Simulation summary

1. Fe4MnV5 in P4/mmm, tetragonal: SevenNet-0 (machine-learned potential) (remark: without LO-TO splitting) highest zone-center phonon 264 cm-1
2. Mo5WTa6 in Immm, orthorhombic: PET-OMAD-S (machine-learned potential) (remark: without LO-TO splitting) highest zone-center phonon 226 cm-1
3. Pd5Au7 in C2/m: PBEsol (remark: without LO-TO splitting) highest zone-center phonon 188 cm-1
4. ordered ScSBr0.5I0.5 in Pmm2, orthorhombic: rVV10 (remark: without LO-TO splitting) highest zone-center phonon 322 cm-1
5. AgPd2Y4 in R-3m, rhombohedral: PET-OMat-S (machine-learned potential) (remark: without LO-TO splitting) highest zone-center phonon 161 cm-1
6. ordered In0.8Ga0.2N in Imm2, orthorhombic: PBEsol (remark: without LO-TO splitting) highest zone-center phonon 617 cm-1
7. Zr2Co3Al in P63/mmc: PBEsol (remark: without LO-TO splitting) highest zone-center phonon 398 cm-1
8. FeGe3 in P-1, triclinic: MACE-MPA-0 (machine-learned potential) (remark: without LO-TO splitting) highest zone-center phonon 235 cm-1
9. Au6SrGe in R-3m, rhombohedral: PET-OMat-S (machine-learned potential) (remark: without LO-TO splitting) highest zone-center phonon 207 cm-1
10. Cs2K2HgSb2 in R-3m: PET-OMAD-S (machine-learned potential) (remark: without LO-TO splitting) highest zone-center phonon 188 cm-1
11. La2AgP2O in C2/m: MACE-MPA-0 (machine-learned potential) (remark: without LO-TO splitting) highest zone-center phonon 429 cm-1
12. TaNb5Mo6 in Immm: PBEsol (remark: without LO-TO splitting) highest zone-center phonon 256 cm-1